According to HSE06 on r²SCAN+rVV10 geometries, antipolar orthorhombic (Pbca) ZrO2 with Y on 6.25% of the cation sites, compensating vacancies on 1.56% of the O sites and uncompensated vacancies on 1.56% of the O sites (stress-free, one quasi-random Zr30Y2O62 cell) (remark: not checked against measurements) has a calculated bandgap energy (counting any defect levels) of 2.07 eV.
At the PBEsol ΔSCF on r²SCAN+rVV10 geometries level, a P atom (bonded to 3 H, and to Si of the surface) of intact adsorbed PH3 on dried a-SiO2 with strained, exposed Si atoms and 1.4 free OH groups per nm² (coverage 0.69 per nm²) (remark: its lab check passed, but had no case like this; one small patch, and a learned potential made the glass; the surface is metastable, as it has a lower form) shows an EB(P 2p3/2) (adsorbate-free surface E_vac = 0, calibrated to one experimental line) of 138.42 eV.
At the rev-vdW-DF2 level, adsorbed NiI2 on Ni/Si-terminated NiSi(111) (remark: this method missed its lab check; some starts fell apart, so it may be short-lived) shows an adsorbate binding energy (negative = attractive) of -4.26 eV and a formation energy E_f with respect to solid nickel and gaseous HI and H2 of -3.38 eV.
According to DD-r²SCAN, Cu on Si's site in diamond cubic Si (space group Fd-3m) (in its lowest form at each charge) has a relaxation volume ΔV_rel of the -2 charge state, Fermi energy at the valence band edge of -3.9 Å³, a relaxation volume ΔV_rel of the -2 charge state, Fermi energy at the conduction band edge of 1.6 Å³, a biaxial strain coefficient of the defect formation energy ((001) plane, tensile positive), lowest value over all orientations, charge state -2, Fermi energy at the valence-band edge of -47 meV/%, a (dE_f/dε_∥)_max over orientations, (001) biaxial strain, tension positive, q = -2, EF = E_VBM of 68 meV/%, a minimum ∂E_form/∂ε over orientations, uniaxial tension along [110] with lateral relaxation, charge state -2, Fermi level at Ev of -22 meV/% and a maximum strain derivative of the defect formation energy over orientations, uniaxial tension along [110], charge state -2, Fermi level at the VBM of 32 meV/%.
According to optB88-vdW//r²SCAN+rVV10, the reaction [C5H13O2Si]* + Mo(CO)6 → [C5H13O2Si]Mo(CO)5* + CO at a full inhibitor layer of trimethoxy(propyl)silane (bound by Si(nPr)(OMe)3 → SiC5H13O2* + CH2O* + ½ H2; 2.0 per nm²) on clean (110) surface of molybdenum (1.54 nm² cell) (remark: not checked against measurements; the top may be a constrained point on the way into the layer) has a TS energy relative to separated reactants of 0.32 eV.
At the DD-PBE0 on HSE06 geometries level, Sn incorporated on the Zn sublattice (Sn_Zn) in wurtzite zinc(II) oxide (space group P63mc) (charge +1, spin 1/2, about C3v symmetry) (remark: probably depends on the cell's size) shows a total net spin on oxygen atoms of 0.57 electrons, a total net spin on tin atoms of 0.17 electrons and a total net spin on zinc atoms of 0.26 electrons.
At the r²SCAN level, an O atom (bonded to 1 In, 1 Ga and 1 Zn; 3.46 Å from the defect) at interstitial H (charge -1; as H on metal; nearest metals Zn at 1.6 Å, Zn at 1.7 Å, Ga at 2.7 Å, In at 2.9 Å and In at 3.3 Å) in melt-quenched amorphous InGaZnO4 (quench rate 3 K/ps) (remark: not checked against measurements; a learned potential made the glass; usually not the lowest form at this charge; without the cell's charged background, about 0.2 eV higher per unit of positive charge; with the core hole its sign may differ) shows an O 1s binding energy shift in the initial-state approximation, relative to the O mean in the pristine film of -0.29 eV and an initial-state O 1s core-level binding energy shift relative to the same atom in the defect-free structure of -0.05 eV.
At the r²SCAN+rVV10 level, SiMe3(NHSiMe3) adsorbed on bare TiN(100) (coverage 0.86 per nm², intact) shows an E_def,surf of 0.04 eV, an E_def(adsorbate) of 0.27 eV, an interaction energy between the distorted adsorbate and distorted surface of -1.29 eV and a nonlocal dispersion component of E_ads of -0.73 eV.
At the RPBE on rescaled r²SCAN geometries level, a freestanding [100]-oriented nanowire, 1.21 nm in diameter, of titanium disilicide (space group Fddd) (with a the shortest axis and c the longest, 39 atoms per repeat, as Ti13Si26) (remark: not checked against measurements; partly reconstructed from the ideal cut) shows a formation energy per atom relative to the parent bulk crystal at 0 K of 0.482 eV/atom and a (E − E_bulk)/A at 0 K (A the nominal surface area) of 1.63 J m⁻².
According to LAK on r²SCAN geometries, an O atom (bonded to 1 In and 2 Ga; 3.11 Å from the defect) at interstitial H (charge -1; as H on metal; nearest metals In at 1.8 Å, In at 1.9 Å, Ga at 2.7 Å, Ga at 3.2 Å and In at 3.4 Å) in In-Ga-Zn oxide (amorphous, 2:2:1 metal atomic ratio) (remark: such values missed their lab check; a learned potential made the glass; usually not the lowest form at this charge) has a ¹⁷O NMR quadrupolar coupling parameter C_Q of 5.52 MHz.
At the rev-vdW-DF2 level, Ni(CH2CHCH2)* → Ni* + CH2CHCH2* on the Al/Ni-terminated (110) surface of NiAl (remark: this method puts whole depositions too far uphill) shows a ΔrE for separately adsorbed species of 0.85 eV.
At the GGA-PBEsol level, Sr-site-substituted SrTiO3 in the perovskite structure (4 Ca per 8 f.u.) (one quasi-random cell, (001) film at +3% biaxial strain, space group Pm, pseudocubic axes a ≤ b) (remark: the same calculation in PBEsol on the r2SCAN+rVV10 structure missed its lab check; for one orientation of the dopants) shows an optical dielectric constant ε_opt (E ∥ a) of 5.16, an ion-clamped dielectric constant along b of 5.34 and a high-frequency dielectric constant along c of 5.72.
At the RPBE-D3//r²SCAN+rVV10 level, atomic N adsorbed on Si0.5Ge0.5(100), with OH on each dimer's Si and H on its Ge, on alternate sides of the row (coverage 0.82 per nm²) (remark: not checked against measurements; the gap nearly closes, so it's sensitive to the cell and method; one random arrangement of the alloy; a bond of the surface opens) shows an electronic adsorption energy ΔE_ads, exothermic negative of -4.57 eV and an adsorption energy E_ads, with ½ E(N2) as the adsorbate reference of 0.49 eV.
At the r²SCAN+rVV10 level, Hf(NMe2)4 adsorbed on hydroxylated monoclinic HfO2(001), with 7.6 bridging OH per nm² (coverage 0.95 per nm², reacted: HfC8H25N4 (with H from the surface, on Hf and O)) (remark: not checked against measurements; other products may be lower) shows a reactive adsorption energy relative to the gas-phase molecule (negative = exothermic) of -2.95 eV.
According to harmonic transition-state theory on rev-vdW-DF2, fluorine transfer from adsorbed SiCl2F to the Si-terminated (10-11) surface of hexagonal MoSi2 to form adsorbed SiCl2 (remark: this method missed its lab check on barriers) has a base-10 logarithm of the forward reaction rate constant in s⁻¹ at 200 °C of 11.9, a base-10 logarithm of the forward reaction rate constant in s⁻¹ at 300 °C of 12.0, a base-10 logarithm of the forward reaction rate constant in s⁻¹ at 400 °C of 12.1 and a log10(k_rev/s⁻¹) at 300 °C, per site at unit coverages of 9.9.
According to RPBE//rev-vdW-DF2, the decomposition of surface-bound C2H4 to 2 surface-bound CH2 fragments on the Pt(111) facet has a barrier height from the adsorbed reactant to the transition state of 2.12 eV and a transition-state level on the energy profile, with the gas-phase reactant as zero of 1.40 eV.
According to r²SCAN + spin-orbit coupling, LuCu2Si2 (space group I4/mmm) (r2SCAN structure) has an a-axis ρ₀λ figure of merit in the constant-mean-free-path approximation of 18.1 ×10⁻¹⁶ Ω m², a ρ₀λ product along c (constant mean free path approximation) of 18.2 ×10⁻¹⁶ Ω m² and a ρ·λ (constant-MFP model, with ρ taken as 3/Tr σ) of 18.1 ×10⁻¹⁶ Ω m².
At the HSE level, interstitial N in α-Al2O3 (space group R-3c) (charge 0, spin 1/2, about C1 symmetry, nucleus: O with 4 Al at 1.86 to 1.99 Å, 2.52 Å from the atom with the most spin) shows a site-projected net spin of p character (PAW sphere) of 0.007 electrons.
At the r²SCAN level, Cd incorporated on the Si sublattice (Cd_Si) in alpha-trisilicon tetranitride (on the 6c site with 4 N neighbours at a mean 1.73 Å) shows a net atomic charge of Cd from Bader analysis, defect charge state 0 of 1.14 e and a net atomic charge of Cd from Bader analysis, defect charge state -2 of 1.09 e.
At the transition-state theory on r²SCAN+rVV10 level, MoCl5 adsorbed on bare TiC(100) (1.21 nm² cell, gas at 10 Pa) (remark: not checked against measurements) shows a common logarithm of the fraction of sites occupied by the intact molecule at equilibrium at 250 °C, disregarding reactions of 0.0.
At the r²SCAN + T-matrix and Boltzmann transport level, Ti incorporated on the Si sublattice (Ti_Si) in 4H-carborundum (space group P63mc) (4H polytype, quasi-cubic (k) Si site, neutral, 1e20 defects/cm³, averaged over directions) (remark: this method missed its lab check) shows a κ_lat(200 K) of 426 W/(m·K), a κ_lat(400 K) of 169 W/(m·K) and a κ_lat(600 K) of 110 W/(m·K).
At the PBE0-D3(BJ) level, the gas-phase reaction InF(OH)2 → In(OH)2 + F shows an In-F internuclear distance to the outgoing ligand in the undissociated reactant of 1.953 angstrom, a total Mayer-Wiberg bond order to the leaving ligand of 0.60, a relaxed force constant of the bond that breaks of 320 N/m, a q_Bader(leaving ligand) in the reactant of -0.74 e and an unrelaxed electronic dissociation energy of 446 kJ/mol.
At the r²SCAN+rVV10//rev-vdW-DF2 level, CH2NC adsorbed on Ru/Si-terminated CsCl-type RuSi(110) (remark: the same calculation in rev-vdW-DF2 missed its lab check) shows a reaction energy to form it from the gases CH4, NH3 and H2 of 3.99 eV.
At the r²SCAN+rVV10 level, polar Pca2₁ Hf0.5Zr0.5O2 containing Al on 6.25% of cation sites together with compensating O-site vacancies on 1.56% of O sites ((001) film at +1% biaxial strain, one quasi-random Hf15Zr15Al2O63 cell) (remark: not checked against measurements) shows an a-axis length of 5.293 angstrom, a lattice parameter b of 5.069 angstrom and a lattice parameter c of 5.023 angstrom.